{"compound": "MnNi4Au", "space_group": "P-1, no. 2", "method": "SevenNet-l3i5 (machine-learned potential)", "remark": "not the ground state", "polycrystalline shear modulus in the Voigt-Reuss-Hill approximation [GPa]": 47.67, "aggregate Young's modulus Y (VRH) [GPa]": 130.9, "highest Gamma-point phonon wavenumber of the calculated cell [cm-1]": 253.9, "Poisson's ratio (Voigt–Reuss–Hill average)": 0.373, "vL (polycrystal) [km s⁻¹]": 4.644, "polycrystalline transverse sound velocity [km s⁻¹]": 2.093}
{"compound": "SrPtTl6", "space_group": "P4/mmm", "method": "MACE-MPA-0 (machine-learned potential)", "remark": "doubtful: it relaxed to a cell whose proportions differ from the given one's by over 8%", "polycrystalline shear modulus in the Voigt-Reuss-Hill approximation [GPa]": 4.79, "aggregate Young's modulus Y (VRH) [GPa]": 13.51, "c11 [GPa]": 32.42, "c12 [GPa]": 28.55, "c13 [GPa]": 20.02, "c33 [GPa]": 29.88}
{"compound": "Ba2Al2P2O", "space_group": "I4/mmm", "method": "MACE-MPA-0 (machine-learned potential)", "polycrystalline shear modulus in the Voigt-Reuss-Hill approximation [GPa]": 12.60, "aggregate Young's modulus Y (VRH) [GPa]": 34.49, "c11 [GPa]": 71.65, "c12 [GPa]": 58.16, "c13 [GPa]": 23.24, "c33 [GPa]": 58.15}
{"compound": "ordered In0.75Ga0.25P0.75Sb0.25", "space_group": "Cm, no. 8", "method": "PBEsol", "polycrystalline shear modulus in the Voigt-Reuss-Hill approximation [GPa]": 29.95, "aggregate Young's modulus Y (VRH) [GPa]": 77.15, "Poisson's ratio (Voigt–Reuss–Hill average)": 0.288, "empirically estimated Vickers hardness [GPa]": 4.523, "vL (polycrystal) [km s⁻¹]": 4.478, "polycrystalline transverse sound velocity [km s⁻¹]": 2.444}
{"compound": "Hf2Ni2GaBi", "space_group": "P-4m2, no. 115", "method": "PBEsol", "polycrystalline shear modulus in the Voigt-Reuss-Hill approximation [GPa]": 76.15, "aggregate Young's modulus Y (VRH) [GPa]": 192.6, "c11 [GPa]": 239.3, "c12 [GPa]": 89.12, "c13 [GPa]": 80.19}
{"compound": "Y2PbC", "space_group": "P63/mmc", "method": "SevenNet-l3i5 (machine-learned potential)", "polycrystalline shear modulus in the Voigt-Reuss-Hill approximation [GPa]": 41.80, "aggregate Young's modulus Y (VRH) [GPa]": 106.4, "c11 [GPa]": 134.2, "c12 [GPa]": 56.18, "c13 [GPa]": 45.38, "c33 [GPa]": 141.6}
{"compound": "RhSbS", "space_group": "Pmn21, no. 31", "system": "on the lattice of RhAsS", "method": "r²SCAN", "polycrystalline shear modulus in the Voigt-Reuss-Hill approximation [GPa]": 82.64, "aggregate Young's modulus Y (VRH) [GPa]": 221.7, "Poisson's ratio (Voigt–Reuss–Hill average)": 0.342, "vL (polycrystal) [km s⁻¹]": 6.377, "polycrystalline transverse sound velocity [km s⁻¹]": 3.128}
{"compound": "FePt8", "space_group": "I4/mmm, no. 139", "method": "SevenNet-l3i5 (machine-learned potential)", "polycrystalline shear modulus in the Voigt-Reuss-Hill approximation [GPa]": 63.25, "aggregate Young's modulus Y (VRH) [GPa]": 177.0, "c11 [GPa]": 426.3, "c12 [GPa]": 213.3, "c13 [GPa]": 254.0, "c33 [GPa]": 336.6}
{"compound": "Cu2NiSn", "space_group": "P4/nmm, no. 129", "method": "PET-OMat-S (machine-learned potential)", "polycrystalline shear modulus in the Voigt-Reuss-Hill approximation [GPa]": 32.65, "aggregate Young's modulus Y (VRH) [GPa]": 90.22, "c11 [GPa]": 171.7, "c12 [GPa]": 86.76, "c13 [GPa]": 121.2, "c33 [GPa]": 139.9}
{"compound": "ordered GaP0.875Sb0.125", "space_group": "I-42m, no. 121", "method": "PET-OMat-S (machine-learned potential)", "polycrystalline shear modulus in the Voigt-Reuss-Hill approximation [GPa]": 45.64, "aggregate Young's modulus Y (VRH) [GPa]": 112.2, "c11 [GPa]": 112.6, "c12 [GPa]": 47.67, "c13 [GPa]": 47.58, "c33 [GPa]": 111.5}
{"compound": "ZnLuAlSeTe3", "space_group": "P1, no. 1", "method": "MACE-MPA-0 (machine-learned potential)", "polycrystalline shear modulus in the Voigt-Reuss-Hill approximation [GPa]": 10.24, "aggregate Young's modulus Y (VRH) [GPa]": 27.16, "Poisson's ratio (Voigt–Reuss–Hill average)": 0.327, "vL (polycrystal) [km s⁻¹]": 2.761, "polycrystalline transverse sound velocity [km s⁻¹]": 1.400, "Debye temperature derived from elastic moduli [K]": 145.5}
{"compound": "barium aluminum niobate", "space_group": "Fm-3m, no. 225", "method": "PBEsol", "polycrystalline shear modulus in the Voigt-Reuss-Hill approximation [GPa]": 104.5, "aggregate Young's modulus Y (VRH) [GPa]": 261.2, "c11 [GPa]": 275.7, "c12 [GPa]": 122.7, "c44 [GPa]": 128.9}